Task: estimate the HSE06 + Boltzmann transport with a constant mean free path result for HfOs2 in P63/mmc (r2SCAN structure) (remark: not checked against measurements).
Answer: transverse ordinary magnetoresistance Δρ/ρ_0 (three-axis mean, B × mean free path = 100 T·nm) 2.5 %, transverse ordinary magnetoresistance Δρ/ρ_0 (three-axis mean, B × mean free path = 1000 T·nm) 68 %, orbital magnetoresistance with field parallel to current (average of three axes, B times mean free path = 100 T nm) 1.2 % and orbital magnetoresistance with field parallel to current (average of three axes, B times mean free path = 1000 T nm) 24 %

Task: estimate the PBEsol + Boltzmann transport with a constant mean free path result for Pt5ZnP in P4/mmm (r2SCAN structure) (remark: not checked against measurements).
Answer: transverse ordinary magnetoresistance Δρ/ρ_0 (three-axis mean, B × mean free path = 100 T·nm) 1.4 %, transverse ordinary magnetoresistance Δρ/ρ_0 (three-axis mean, B × mean free path = 1000 T·nm) 30 %, orbital magnetoresistance with field parallel to current (average of three axes, B times mean free path = 100 T nm) 0.39 % and orbital magnetoresistance with field parallel to current (average of three axes, B times mean free path = 1000 T nm) 11 %